DFT results

CoGe4PdPt6 (Pm) by HSE06 => volume per atom 15.0 Å3/atom